DFT results

* MnRu5Al4 [P4/mmm]: r2SCAN (remark: doubtful: it includes the strain energy of another functional's geometry) formation energy -0.61 eV per atom
* Ba8SnGe3P8 [P1]: PBEsol formation energy -0.87 eV per atom
* Hf3Zr3C2P2 [Cm]: PET-OMAD-S (machine-learned potential) formation energy -1.13 eV per atom
* Nb12SeS3 [Fm-3]: SevenNet-l3i5 (machine-learned potential) formation energy -0.25 eV per atom
* Si8Ge3C3Sn2 [Pm]: SCAN (remark: doubtful: it includes the strain energy of another functional's geometry) formation energy 0.38 eV per atom
* Cr2Pd4AgAu [I4/mmm]: PET-OMat-S (machine-learned potential) formation energy -0.05 eV per atom
* Sr3ZnTaNbO9 [P3m1]: HSE06 formation energy -2.91 eV per atom
* La2CoRh3Pt6 [C2/m]: PBEsol (remark: not the ground state) formation energy -0.55 eV per atom
* Co2Pd2PtMn4 [C2/m]: r2SCAN (remark: doubtful: it includes the strain energy of another functional's geometry) formation energy -0.17 eV per atom
* MgGa2 [P63/mmc]: optB88-vdW (remark: doubtful: it includes the strain energy of another functional's geometry) formation energy -0.12 eV per atom; vs measured: MgGa2 (phase not stated): formation enthalpy -34.2 kJ/mol (referred to solid Mg and solid Ga)
* V5Re6Si [Cmmm]: PET-MAD-S 1.6 (machine-learned potential) formation energy -0.40 eV per atom
* HfTa2NbN4 [P3m1]: mBEEF (remark: doubtful: it includes the strain energy of another functional's geometry) formation energy -1.25 eV per atom